First-principles data

Sr4Mg3In in P4/mmm by r2SCAN -> modulus of elasticity in shear 14.4 GPa, modulus of elasticity in tension 35.6 GPa, negative ratio of transverse to axial strain 0.24, mass per unit volume 3.11 g/cm^3, bulk modulus (K) 22.8 GPa, universal anisotropic index 2.0
Ti6Zn5Ga in Cmmm by r2SCAN -> shortest Ti–Zn distance 2.68 Å, shortest Ti–Ga distance 2.71 Å
triclinic C10H11ClN3O4P in P-1 by r2SCAN+rVV10 -> formation energy relative to the convex hull 351 meV atom⁻¹, cohesive energy 4.78 eV per atom, mass per unit volume 1.60 g/cm^3
orthorhombic BaCuSn2Se4 in Cmcm by HSE06 -> theoretical band-gap energy (incl. SOC) 0.00 eV
triclinic C15H13Cl2NOS in P-1 by r2SCAN+rVV10 -> cell volume per atom 10.4 Å3/atom
tetragonal Ca2Au3InGe4 in P-4m2 by r2SCAN -> total DOS at the Fermi energy calculated with SOC 0.23 per eV per atom
monoclinic Ba4TeI4 in C2/m by r2SCAN+rVV10 -> total DOS at the Fermi energy calculated with SOC 0.45 per eV per atom
monoclinic OsPS in P21/c by r2SCAN + SOC -> hole-band spin splitting 0.00 meV, valence-band linear Rashba/Dresselhaus spin-splitting coefficient 0.00 eV Å, CB spin splitting 0.00 meV, conduction-band spin-splitting constant α 0.00 eV Å
tetragonal La2Pt4InSi3 in P-4m2 by r2SCAN -> g(E_F) 0.48 per eV per atom
RbCrSnSe4 in Pm by r2SCAN+rVV10 -> modulus of elasticity in shear 18.6 GPa, modulus of elasticity in tension 46.9 GPa, negative ratio of transverse to axial strain 0.26, mass per unit volume 4.70 g/cm^3, bulk modulus (K) 30.2 GPa, universal anisotropic index 2.3
monoclinic Y2W2C3 in C2/m by r2SCAN -> heat of formation -0.39 eV per atom
hexagonal Zr5Ge3P in P63/mcm by r2SCAN -> plasma frequency 3.00 eV, Fermi velocity v_F (rms) 4.12 ×10⁵ m/s, λ × ρ_0 23.3 ×10⁻¹⁶ Ω m², plasma frequency along the direction where it is lowest 2.58 eV, max. plasma freq. 3.70 eV, figure of merit ρλ along the optimal transport axis 16.0 ×10⁻¹⁶ Ω m²